| crystal | space group | system | method | remark | result |
|---|---|---|---|---|---|
| ferroelectric lithium metatantalate | - | Mn_Ta, growth conditions chosen to minimise the dopant's formation energy, chemical potentials of -4.14 eV (Mn) and -8.3 eV (Ta) referenced to the elements | r²SCAN with HSE06 band edges | the defect may not keep this charge in a larger cell; not checked against measurements | defect formation energy ΔH_D,q (q = -4, E_F = E_V) 16.48 eV |
| hafnium(IV) oxide | - | struck Hf lattice atom, monoclinic P2_1/c baddeleyite structure with a < b < c and β = 99°, CN = 7 (O), 192-atom cell, 0 K, knock-on direction [0.39 -0.19 -1], 57° off aiming at a bonded neighbour, line of flight 1.2 Å from the O atom 3.5 Å in front | r²SCAN molecular dynamics | this method missed its lab check in oxides; may be off, as a trajectory didn't conserve energy well; from the kinematics of one head-on collision with a free atom | threshold Xe ion energy for any lasting displacement damage 42.0 eV; electron beam energy threshold for any lasting displacement damage 1400 keV |
| W_Ni at the Σ5 (310)[001] STGB of CsCl-type NiAl | - | one segregated atom for every 0.78 nm² of boundary | DFT (r2SCAN) | not checked against measurements; the host has moments that may be an artifact | E_seg^FS (substitutional in bulk NiAl → lowest-energy site on either fracture surface, negative = bound) -0.74 eV |
| α-quartz silicon(IV) oxide | - | nearest-neighbor S_O–Li_i pair, total spin moment of 0 μB in the +1 charge state and 1 μB in the 0 charge state | DFT (r2SCAN) | a lower electronic state was found; one charge is never the lowest (negative U); the pair isn't bound at some charges; from an extrapolated curve; such values missed their lab check | relaxation energy in charge state 0, from the equilibrium geometry of charge state +1 3.31 eV |
| Al3Sc | Pm-3m | free-standing 3.07 nm thick (111) film, 13 atomic layers, with 3.5 O atoms/nm² adsorbed in an ordered layer on the top face | RPBE on rescaled r²SCAN geometries | this method missed its lab check on elements' work functions | work function Φ averaged over both faces 4.14 eV |
| hexagonal wurtzite CdS (P6₃mc) containing 5.5×10²⁰ I per cm³ on S sites, 2.78% of them | - | periodically repeated neutral impurity, at the pure host's r2SCAN+rVV10 lattice constants, SOC not included | DFT (r2SCAN) | the same calculation in HSE06 missed its lab check | calculated band gap change of the undoped host at the same electron concentration in a jellium background -0.016 eV; optical bandgap increase of the undoped host with as many excess electrons in a homogeneous neutralizing background 1.077 eV; electron optical mass in the jellium-doped pure host at equal carrier density 0.375 m₀; unscreened plasma energy ħω_p of the undoped host at the same electron density in jellium 1.43 eV |
| bare MgO(100) | - | one impact of a neutral 35 eV Ar atom, incident along the normal, aimed at a point 0.1 Å from the highest atom, which is O, on a line that passes 0.09 Å from O at the top and 0.10 Å from Mg 2.1 Å below the top, slab at 0 K | r²SCAN molecular dynamics | not checked against measurements; one trajectory, not a mean | angle between the outgoing direction of the reflected Ar and the surface normal 12 degrees; lab-frame scattering angle of reflected Ar w.r.t. its incident direction 168 degrees |
| a free-standing (101) film of 6 cation layers cut from tetragonal (P42/nmc) ZrO2 | - | indexed on a 3.6 × 3.6 × 5.2 Å cell, with 2 H2O taken up on each face, doped with 2 N for O and 1 O vacancy per 45 Å² cell, dopants in the outermost cation layer | r²SCAN+rVV10 | not checked against measurements | N dopant formation energy with NH3 as the source and H2O as the sink 1.289 eV per N |
| amorphous In-Ga oxide (In:Ga = 2:1) | - | O atom (of a hydroxyl; neighbours Ga at 1.89 Å (which has 4 O), In at 2.33 Å (6 O), In at 2.35 Å (6 O); H at 1.003 Å; 1.0 Å from the defect) at interstitial H (charge +1; as a hydroxyl; nearest metals Ga at 2.3 Å, In at 2.4 Å, Ga at 2.6 Å, In at 3.0 Å and In at 3.4 Å) | LAK on r²SCAN geometries | such values missed their lab check; a learned potential made the glass; the sign means little, as η is near 1 | nuclear quadrupole coupling constant C_Q of ¹⁷O -4.74 MHz; asymmetry parameter η of the electric field gradient tensor 0.80 |
| cassiterite (tin(IV) oxide) | - | nearest-neighbor In_Sn–In_Sn pair, charge -1, spin 1/2, about Cs symmetry, nucleus: O with 1 Sn at 2.12 Å and 2 In at 2.21 to 2.25 Å, with the most spin | PBEsol on HSE06 geometries | - | Fermi contact hyperfine coupling a_iso of ¹⁷O -17.4 MHz; anisotropic ¹⁷O hyperfine coupling constant b (A∥ = a + 2b) -68.1 MHz; ¹⁷O nuclear quadrupole coupling e²Qq/h -3.99 MHz; N↑ − N↓ in the atom's Voronoi cell 0.480 electrons |
| gaseous TiCl | - | name: titanium monochloride | binary-encounter-Bethe (BEB) theory on G0W0 levels//ωB97X-D3(BJ) | not checked against measurements | total EI cross section (50 eV) 8.63 Å²; total EI cross section (70 eV) 8.74 Å²; total EI cross section (100 eV) 8.28 Å²; total EI cross section (200 eV) 6.42 Å²; total EI cross section (500 eV) 3.73 Å²; total EI cross section (1000 eV) 2.26 Å² |
| non-crystalline In2O3 | - | hydroxyl's H at interstitial H (charge -1; with two electrons trapped on metals) | HSE06 on r²SCAN geometries | such values missed their lab check, which had only other elements; a learned potential made the glass; most sites may ionize in a larger cell; some sites aren't minima in HSE06; most sites include a lasting rearrangement of the glass; most sites are probably less stable than at charge +1 | site-averaged ²H NMR quadrupolar coupling magnitude C_Q (35 sites) 0.237 MHz; smallest ²H NMR quadrupolar coupling magnitude C_Q in a set of 35 sites 0.140 MHz; ²H nuclear quadrupole coupling constant C_Q (absolute value, maximum over 35 sites) 0.305 MHz; spread (1 s.d.) in the absolute value of the nuclear quadrupole coupling constant C_Q of ²H among 35 sites 0.049 MHz; ⟨abs(C_Q)⟩ of ²H over 4 sites whose O is bonded to 2 In 0.269 MHz; ⟨abs(C_Q)⟩ of ²H over 30 sites whose O is bonded to 3 In 0.232 MHz |
| a free-standing (100) film of 6 cation layers cut from polar orthorhombic (Pca21) Hf0.5Zr0.5O2 | - | polar axis c, Hf and Zr in alternate planes, 1×2 cell, bare, doped with 1 Ce for Hf per 51 Å² cell, dopants in the outermost cation layer at the face with the lower vacuum level before doping | one-shot HSE06 on r²SCAN+rVV10 orbitals and geometries | not checked against measurements; the doped film is only metastable; includes a lasting rearrangement of the host; the k-mesh can miss a band edge | vacuum level minus VBM at the face whose vacuum level was higher before doping 8.36 eV; vacuum level minus VBM at the face whose vacuum level was lower before doping 7.81 eV; EA, face with the higher undoped vacuum level 3.90 eV; χ at the face whose vacuum level was lower before doping 3.35 eV; calculated energy band gap (counting any surface states) 4.46 eV |
| amorphous In-Ga oxide (In:Ga = 1:2) | - | In atom (bonded to 6 O; to 5 O without the defect; 2.77 Å from the defect) at an O vacancy (charge +2; the missing O was bonded to 2 Ga; nearest metals Ga at 1.9 Å, Ga at 2.7 Å, Ga at 2.8 Å, In at 2.8 Å and Ga at 3.1 Å) | DFT (r2SCAN) | such values missed their lab check, which had only other elements; a learned potential made the glass | ¹¹⁵In NQCC (C_Q) 118 MHz; asymmetry parameter η of the electric field gradient tensor 0.75 |
| HCHO on Ru(0001) with 1.3 dmpd nm⁻² preadsorbed | - | 1.59 nm² cell, dmpd: 2,4-dimethylpentadienyl | r²SCAN+rVV10//rev-vdW-DF2 | the same calculation in rev-vdW-DF2 missed its lab check on clean surfaces | E_ads (negative if bound) -1.68 eV |
| reaction Co(EtCp)2* → Co(cyclo[C(CHCH3)CHCHCHCH])(EtCp)* + H* on Si-terminated CoSi2(111) precovered with 8.1 H per nm² | - | surface cell area 1.49 nm² | rev-vdW-DF2 | the layer has a lower arrangement that the search missed | length of the breaking C-H bond in the transition state 2.04 Å; modulus of the imaginary harmonic frequency of the transition structure on a rigid slab 99 cm-1; net QTAIM charge on the adsorbate in the transition state -0.91 e; zero-point energy contribution to the forward activation barrier -0.17 eV |